Computed values

Q: What does AM05 give for WTiC2 (Amm2) (remark: doubtful: it includes the strain energy of another functional's geometry)?
A: The formation energy from the elements is -0.18 eV per atom.

Task: estimate the PBEsol result for the rubidium sodium gallium iodide Rb<sub>2</sub>NaGaI<sub>4</sub> (P2/m, #10) (at 1 gigapascals).
Answer: average volume per atom 38.0 Å³/atom